DFT results

Q: What does HSE06 give for Mo3WN8 (space group P-6m2)?
A: The C33 is 1088 GPa, the C44 is 240.2 GPa, the highest phonon frequency at q = 0 for the cell used in the calculation is 1164 cm^-1, the mixing energy relative to MoN$_2$ and WN$_2$ in the P$\bar{6}$m2 structure is -1.653 meV/atom, the ν$_{VRH}$ is 0.236 and the polycrystalline longitudinal elastic wave velocity v$_l$ is 8.995 km s⁻¹.

Q: What does PBEsol give for ScTaTi2P2 (space group I4mm)?
A: The C33 is 343.3 GPa, the C44 is 92.91 GPa, the intraband plasma frequency ω$_p$ (isotropic average) is 3.119 eV, the basal-plane Drude plasma energy ħω_p is 3.749 eV, the c-axis Drude plasma frequency is 1.028 eV and the direction-averaged resistivity scaling figure of merit (ρ$_{0λ}$) is 19.23 10⁻¹⁶ Ω m².